Simulation summary

Calculations on Cu3AsS4 in Amm2 with DFT-HSE06 (remark: doubtful: it includes the strain energy of another functional's geometry) yield an energy relative to the I-42m order of 147.1 meV/atom.